| crystal | space group | case | theory | remark | result | experiment |
|---|---|---|---|---|---|---|
| ε-niobium nitride | P63/mmc, #194 | (10-10) surface plane | r2SCAN meta-GGA | - | surface energy 1.40 J/m2 | - |
| sodium aluminum arsenide Na3AlAs2 | Ibam, #72 | - | a model fitted to full electron-phonon transport (PBEsol, on bands fitted to HSE06's) | - | peak thermoelectric power factor for electron doping 4 μW/(cm K²) | - |
| Sc3AsTe2 | R-3m, #166 | - | r²SCAN+rVV10 | - | net magnetic moment μ 0.00 μB/atom | - |
| Cu3AsTe4 | I-42m, #121 | - | HSE06 hybrid DFT | - | computed band-gap energy 0.00 eV | - |
| HfTi2N4 | Cmcm | - | r2SCAN meta-GGA | - | rigidity modulus 169 GPa; modulus of elasticity 418 GPa | - |
| Pm3CO2 | C2/c | - | r2SCAN meta-GGA | 4f moments left out | net magnetic moment μ 0.00 μB/atom | - |
| scandium selenide Sc3Se4 | C2/m, #12 | - | r²SCAN+rVV10 | - | 633 nm reflectivity contrast between light polarizations 5 points; imaginary part of the interband dielectric function averaged over 800–2500 nm 3.4; average 700–1350 nm optical absorption per particle volume for a small spherical nanoparticle in water 12.7 μm² per μm³; average 400–700 nm optical absorption per particle volume for a small spherical nanoparticle in water 7.7 μm² per μm³ | - |
| magnesium vanadium oxide Mg2VO3 | P-3m1, #164 | temperature: 300, mass of: V, mass: 24.3 | Boltzmann equation in r²SCAN, with V's mass set to 24.3 | - | r²SCAN BTE mode-averaged phonon linewidth normalized by frequency at 300 K with mass substitution on one element 0.48 %; coherence fraction κC/(κP + κC) at 300 K from r2SCAN BTE calculations with one element's mass modified 0.82 %; four-phonon contribution to the total scattering rate of heat-carrying phonons at 300 K with one element's mass modified (BTE, r2SCAN) 9.5 %; Λ50 at 300 K (phonon BTE, r2SCAN, mass of one element changed) 29.8 nm | - |
| Al2O3 (alumina) | Pbcn, #60 | - | r²SCAN+rVV10 | - | BTE-calculated LTC along the a axis at 300 K using r2SCAN 20.87 W/m·K; r2SCAN lattice thermal conductivity κL in the b direction at 300 K from the phonon Boltzmann equation 25.01 W/m·K; phonon thermal conductivity along the c axis at 300 K from r2SCAN Boltzmann transport calculations 21.35 W/m·K; Λ50 at 300 K (phonon BTE, r2SCAN) 32.0 nm; average lattice thermal conductivity κL at 300 K without isotope scattering (Boltzmann transport equation, r2SCAN) 22.46 W/m·K; four-phonon contribution to the total scattering rate of heat-carrying phonons at 300 K (BTE, r2SCAN) 2.8 % | Al2O3 (corundum, R-3c): thermal conductivity = 0.3 W/(cm K) (in the basal plane, 298 K), thermal conductivity = 38.9 W/(m K) (along c, 298 K) |
| 1T-zirconium ditelluride | - | - | r²SCAN+rVV10, for the best-conducting or the mean polarisation | above a zero of ε1 at 0.40 eV that is too damped to count | lowest plasmon energy for the electric field along the most conductive direction or averaged over directions 17.01 eV | - |
| Ta2O5 (tantalum pentoxide) | Pmmn, #59 | - | Slack's formula on r²SCAN's elastic constants | - | lattice thermal conductivity estimated with the Slack equation at 300 K 2.8 W/m·K | Ta2O5 (phase not stated): thermal conductivity = 0.12 W/(m K) (cross-plane, 0.5-2.0 um sputtered film on silicon) |
| CaTi(BO3)2 | R-3 | (01-12) surface | r2SCAN meta-GGA | - | surface energy 0.77 J/m2 | - |